Computed values

## non-crystalline In-Zn oxide of metal composition In:Zn = 1:2, H atom (neighbours Zn at 1.62 Å (which has 4 O), In at 1.82 Å (4 O); nearest O at 2.58 and 2.59 Å) at an O vacancy holding two H (charge 0; as two H on metals; the missing O was bonded to 1 In and 3 Zn; nearest metals Zn at 1.8 Å, In at 1.8 Å, Zn at 2.2 Å, Zn at 2.7 Å and In at 3.2 Å)
r2SCAN results
remark: such values missed their lab check, which had only other elements; a learned potential made the glass
electric quadrupole coupling constant C_Q of the ²H nucleus: 0.096 MHz
quadrupole asymmetry parameter η: 0.08

## non-crystalline Ga-Zn oxide of metal composition Ga:Zn = 2:1, H atom (of a hydroxyl; nearest O at 0.973 and 2.07 Å; its O has Ga at 1.88 Å (which has 4 O), Ga at 1.93 Å (5 O)) at interstitial H (charge +1; as a hydroxyl; nearest metals Ga at 2.5 Å, Ga at 2.6 Å, Ga at 2.7 Å, Zn at 2.9 Å and Ga at 2.9 Å)
HSE06 on r²SCAN geometries results
remark: such values missed their lab check, which had only other elements; a learned potential made the glass; includes a lasting rearrangement of the glass
electric quadrupole coupling constant C_Q of the ²H nucleus: 0.270 MHz
quadrupole asymmetry parameter η: 0.08

## amorphous In-Ga-Zn-O (In:Ga:Zn = 3:2:1), H atom (neighbours Ga at 1.60 Å (which has 3 O), Zn at 1.62 Å (3 O); nearest O at 2.53 and 2.55 Å) at an O vacancy holding one H (charge +1; as H on metal; the missing O was bonded to 1 In, 1 Ga and 2 Zn; nearest metals Ga at 1.9 Å, Zn at 2.3 Å, In at 2.5 Å, Zn at 2.6 Å and Ga at 3.2 Å)
LAK on r²SCAN geometries results
remark: such values missed their lab check, which had only other elements; a learned potential made the glass; includes a lasting rearrangement of the glass
electric quadrupole coupling constant C_Q of the ²H nucleus: 0.093 MHz
quadrupole asymmetry parameter η: 0.42

## non-crystalline Ga-Zn oxide of metal composition Ga:Zn = 1:1, H atom (neighbours Zn at 1.65 Å (which has 3 O), Zn at 1.79 Å (4 O); nearest O at 2.67 and 2.68 Å) at interstitial H (charge -1; as H on metal; nearest metals Zn at 1.6 Å, Zn at 1.8 Å, Ga at 2.8 Å, Zn at 2.9 Å and Zn at 2.9 Å)
r2SCAN results
remark: such values missed their lab check, which had only other elements; a learned potential made the glass; usually not the lowest form at this charge
electric quadrupole coupling constant C_Q of the ²H nucleus: 0.064 MHz
quadrupole asymmetry parameter η: 0.22